gaseous SiH3(SiMe3), name: (trimethylsilyl)silane / CCSD(T)//ωB97X-D3(BJ) / first vertical ionization energy 9.61 eV / adiabatic ionisation potential (AIP) 8.63 eV
gaseous Ca(O2CH)2, name: bis(formato)calcium / CCSD(T)//ωB97X-D3(BJ) (remark: not checked against measurements) / first vertical ionization energy 11.20 eV / adiabatic ionization energy (AIE) including structural rearrangement of the cation 10.00 eV / adiabatic electron affinity Eea 0.34 eV / vertical electron detachment energy of the anion 0.74 eV
gaseous SiBr, name: bromosilylidyne radical / ωB97M-V//ωB97X-D3(BJ) (remark: not checked against measurements) / first vertical ionization energy 7.23 eV / EA (vertical) 1.06 eV / adiabatic electron affinity Eea 1.24 eV / vertical electron detachment energy of the anion 1.39 eV
gaseous ZrCl(NMe2), name: chloro(dimethylamido)zirconium / ωB97M-V//ωB97X-D3(BJ) (remark: not checked against measurements; a ground state's spin is unsure) / first vertical ionization energy 6.33 eV / adiabatic ionisation potential (AIP) 6.13 eV / EA (vertical) 0.80 eV / adiabatic electron affinity Eea 0.92 eV
gaseous COBr2, name: carbonyl bromide / r²SCAN-D4//ωB97X-D3(BJ) (remark: this method's mean absolute error is over its lab check's limit) / first vertical ionization energy 10.54 eV
gaseous WCl2Br, name: bromodichlorotungsten / PBE0-D3(BJ)//ωB97X-D3(BJ) (remark: not checked against measurements) / first vertical ionization energy 8.35 eV / EA (vertical) 1.37 eV / adiabatic electron affinity Eea 1.87 eV / vertical electron detachment energy of the anion 2.59 eV
gaseous AuMe(CO), name: carbonyl(methyl)gold / ωB97M-V//ωB97X-D3(BJ) (remark: not checked against measurements) / first vertical ionization energy 9.43 eV / adiabatic ionisation potential (AIP) 9.13 eV / adiabatic electron affinity Eea 0.13 eV / vertical electron detachment energy of the anion 0.83 eV
gaseous Nb(NtBu)H, name: (tert-butylimido)hydridoniobium / ωB97M-V//ωB97X-D3(BJ) (remark: not checked against measurements) / first vertical ionization energy 6.60 eV / adiabatic ionisation potential (AIP) 6.51 eV